r2SCAN gives half-Heusler NbRuSb [F-43m] a ratio of κL in the most conductive direction to that in the least conductive at 300 K (Boltzmann transport, r²SCAN) of 1.00, a smallest eigenvalue of the κL tensor at 300 K (r2SCAN-BTE) of 23.43 W m-1 K-1, a mean ratio of phonon line width to phonon frequency at 300 K (DFT-BTE, r2SCAN) of 0.3 %, a phonon thermal conductivity κph in the direction where it is highest, from the Boltzmann equation with r2SCAN at 300 K of 23.43 W m-1 K-1, a κ-weighted median phonon MFP (r2SCAN, BTE, 300 K) of 68.1 nm and a Tr(κL)/3 of the isotopically pure material at 300 K (BTE, r2SCAN functional) of 24.27 W m-1 K-1.
r2SCAN gives α-PbO2-type zinc fluoride a ratio of κL in the most conductive direction to that in the least conductive at 300 K (Boltzmann transport, r²SCAN) of 1.16, a smallest eigenvalue of the κL tensor at 300 K (r2SCAN-BTE) of 4.87 W m-1 K-1, a mode-averaged phonon linewidth normalized by frequency at 300 K with the r2SCAN meta-GGA of 3.2 %, a phonon thermal conductivity κph in the direction where it is highest, from the Boltzmann equation with r2SCAN at 300 K of 5.64 W m-1 K-1, a κ-weighted median phonon MFP (r2SCAN, BTE, 300 K) of 14.9 nm and a Tr(κL)/3 of the isotopically pure material at 300 K (BTE, r2SCAN functional) of 5.17 W m-1 K-1.
r2SCAN predicts that BePdS2 [P-4m2] has a ratio of κL in the most conductive direction to that in the least conductive at 300 K (Boltzmann transport, r²SCAN) of 3.87, a smallest eigenvalue of the κL tensor at 300 K (r2SCAN-BTE) of 11.85 W m-1 K-1, a mean ratio of phonon line width to phonon frequency at 300 K (DFT-BTE, r2SCAN) of 0.4 %, a phonon thermal conductivity κph in the direction where it is highest, from the Boltzmann equation with r2SCAN at 300 K of 45.86 W m-1 K-1, a κ-weighted median phonon MFP (r2SCAN, BTE, 300 K) of 98.7 nm and a Tr(κL)/3 of the isotopically pure material at 300 K (BTE, r2SCAN functional) of 37.80 W m-1 K-1.
r2SCAN gives RbLaS2 [R-3m] (temperature: 300) a ratio of κL in the most conductive direction to that in the least conductive at 300 K (Boltzmann transport, r²SCAN) of 1.81, a wave-like tunneling fraction of the lattice thermal conductivity at 300 K from the Boltzmann transport equation with r2SCAN of 2 % and a proportion of heat-carrying phonon scattering due to four-phonon interactions in an r2SCAN BTE calculation at 300 K of 10 %.
r2SCAN+rVV10 predicts that SrMg2Sb2 [P-3m1] (temperature: 300, grain: 50) has a ratio of κL in the most conductive direction to that in the least conductive at 300 K (Boltzmann transport, r²SCAN) of 1.06, a Tr(κL)/3 of the isotopically pure material at 300 K (BTE, r2SCAN functional) of 8.26 W m-1 K-1, a wave-like tunneling fraction of the lattice thermal conductivity at 300 K from the Boltzmann transport equation with r2SCAN of 1 %, a proportion of heat-carrying phonon scattering due to four-phonon interactions in an r2SCAN BTE calculation at 300 K of 11 % and a κL/κL,bulk for 50 nm grains at 300 K (r2SCAN+vdW) of 51 %.
r2SCAN predicts that zinc oxide [F-43m] has a ratio of κL in the most conductive direction to that in the least conductive at 300 K (Boltzmann transport, r²SCAN) of 1.00, a smallest eigenvalue of the κL tensor at 300 K (r2SCAN-BTE) of 52.98 W m-1 K-1, a mode-averaged phonon linewidth normalized by frequency at 300 K with the r2SCAN meta-GGA of 0.7 %, a phonon thermal conductivity κph in the direction where it is highest, from the Boltzmann equation with r2SCAN at 300 K of 52.98 W m-1 K-1, a κ-weighted median phonon MFP (r2SCAN, BTE, 300 K) of 123.1 nm and a Tr(κL)/3 of the isotopically pure material at 300 K (BTE, r2SCAN functional) of 59.53 W m-1 K-1.
r2SCAN predicts that Ba2Ca(BO3)2 [C2/m] has a ratio of κL in the most conductive direction to that in the least conductive at 300 K (Boltzmann transport, r²SCAN) of 1.54, a smallest eigenvalue of the κL tensor at 300 K (r2SCAN-BTE) of 2.13 W m-1 K-1, a mode-averaged phonon linewidth normalized by frequency at 300 K with the r2SCAN meta-GGA of 3.2 %, a phonon thermal conductivity κph in the direction where it is highest, from the Boltzmann equation with r2SCAN at 300 K of 3.29 W m-1 K-1, a κ-weighted median phonon MFP (r2SCAN, BTE, 300 K) of 18.0 nm and a Tr(κL)/3 of the isotopically pure material at 300 K (BTE, r2SCAN functional) of 2.67 W m-1 K-1.